With r²SCAN, we obtain for Mg₂CuAlSe₄ [I4̄2m] (remark: without LO-TO splitting) a top optical phonon of 349 cm-1. Calculations on MgGeN2 [R-3m] with PBEsol (remark: without LO-TO splitting) yield a top optical phonon of 947 cm-1. With TM, we obtain for CNH₆F [R3m] (+1% isotropic strain within the (0001) plane) a calculated band gap of 5.98 eV. With HSE06, we obtain for Rb₂AuF₅ [P4/mmm] a calculated band gap of 2.41 eV. With Stillinger-Weber (force field), we obtain for Cd₃Hg₂Se₅ [R3m] (+0.5% isotropic strain within the (101̄0) plane) a lowest optical phonon at the zone centre (negative if imaginary) of 31.34 cm⁻¹. With r²SCAN, we obtain for Al₃Y₂GaN₆ [P6̄m2] a hole mass (harmonic mean over directions) of 1.389 m_e. Calculations on RbAgAu₂Se₂ [C2/m] with PBEsol yield a static permittivity of 10.0. With PBEsol, we obtain for SrMgAg₂In₂ [P3̄m1] (+1.5% shear deformation between [11̄00] and [0001]) a lowest optical phonon at the zone centre (negative if imaginary) of 51.48 cm⁻¹. With DSH, we obtain for Zn2ScAl3O8 [R-3m] a calculated band gap of 7.03 eV. With r²SCAN, we obtain for Be₂Zn₄S₂TeSe₃ [C2] a hole mass (harmonic mean over directions) of 0.359 m_e. Calculations on Mo2CoP [Amm2] (on the lattice of Ta2CoP) with PBEsol yield a mean distance to the nearest neighbour of 2.362 Å and a mean distance from the Mo site to its first shell of neighbours of 2.705 Å. Calculations on AuAs₃O₈ [C2/m] with AM05 (remark: doubtful: it relaxed to a cell whose proportions differ from the given one's by over 8%) yield a volume of 14.1 Å³/atom. With LDA, we obtain for In₂Al₂PAs₃ [R3m] an energy of formation of -0.32 eV/atom. Calculations on HgCd₃O₄ [Pmmm] (+1.5% uniaxial strain parallel to [010]) with r²SCAN+D3(BJ)+SOC yield an energy relative to the unstrained cell of 0.970 meV/atom and a uniaxial stress, positive in tension of 1.616 GPa. Calculations on Be₂ZnCdSe₄ [I4̄] with HSE06 yield a calculated band gap of 3.18 eV. With r²SCAN, we obtain for Ag₂Al₂SSe₃ [C2] (+3.6% strain along [100], no Poisson relaxation) a mean distance to the nearest neighbour of 2.413 Å, a shortest distance from S to its first shell of neighbours of 2.299 Å and a longest distance from S to its first shell of neighbours of 2.588 Å.